Calculations on a shorted capacitor of polar (Pca21) ZrO2 (111) between Ru(0001) electrodes (6 cation planes thick, hcp Ru strained to fit the film, abrupt single-domain model, polarization counted from cubic fluorite, with 1/2 O added and 1/2 H added for each outermost cation at its top interface) with PBEsol with a finer k-mesh on r²SCAN+rVV10 geometries (remark: not checked against measurements) yield an energy per unit area for upward polarization relative to downward of -0.45 J/m2.